compound  symmetry  case  method  remark  result
As2Se3  C2/m  Y on As's site, on the 4i site with 6 Se neighbours at a mean 2.68 Å  r²SCAN+rVV10  this charge state isn't settled  distance from the Y atom to its nearest neighbour, Se (charge -2) 2.77 Å; displacement of the Y atom from the lattice site (charge -2) 0.19 Å
2H-molybdenum diselenide  P6_3/mmc  yttrium substitutional on molybdenum (YMo)  HSE  -  distance from the Y atom to its nearest neighbour, Se (charge 0) 2.70 Å; displacement of the Y atom from the lattice site (charge 0) 0.00 Å; distance from the Y atom to its nearest neighbour, Se (charge -1) 2.69 Å; displacement of the Y atom from the lattice site (charge -1) 0.01 Å; distance from the Y atom to its nearest neighbour, Se (charge -2) 2.69 Å; displacement of the Y atom from the lattice site (charge -2) 0.03 Å